DFT results

- Hf4GaSnN2 in P-6m2, Ta substituting for Hf (site 2 of 2), 1 in 16: HSE density of electronic states g(E) within roughly 0.4 eV on either side of the Fermi level 0.302 states/eV per atom